1. monoclinic Ge5S2Se2Te [C2/m]: r2SCAN formation energy from the elements -0.1 eV atom⁻¹
2. hexagonal MoZrS2Te2 [P-6m2]: optPBE-vdW formation energy from the elements -0.7 eV atom⁻¹
3. HfZr2PdNi3Sb4 [Pm]: HSE06 (remark: doubtful: it includes the strain energy of another functional's geometry) formation energy from the elements -0.7 eV atom⁻¹
4. monoclinic ordered Zn0.5Cd0.5Se2 [P21/c]: BLYP formation energy from the elements -0.4 eV atom⁻¹
5. orthorhombic Zn3MgCa3 [Imm2]: HSE06 formation energy from the elements -0.2 eV atom⁻¹
6. monoclinic Ti3B2O [C2/c]: PBEsol formation energy from the elements -1.3 eV atom⁻¹
7. tetragonal Al2Ir2La [I4/mmm]: PBEsol formation energy from the elements -0.8 eV atom⁻¹
8. orthorhombic Ga2PtLa [Cmcm]: PET-MAD-S 1.6 (machine-learned potential) formation energy from the elements -1.0 eV atom⁻¹
9. monoclinic Sn3Zr6N2 [C2/m]: MACE-MPA-0 (machine-learned potential) formation energy from the elements -0.9 eV atom⁻¹
10. triclinic C10H18Br2N4Te2Sn [P-1]: GAM (remark: doubtful: it includes the strain energy of another functional's geometry) formation energy from the elements -0.2 eV atom⁻¹
11. orthorhombic CaSrGeO4 [Cmcm]: LDA (remark: doubtful: it includes the strain energy of another functional's geometry) formation energy from the elements -2.8 eV atom⁻¹
12. cubic Cu7Rh [Fm-3m]: GAM formation energy from the elements 0.0 eV atom⁻¹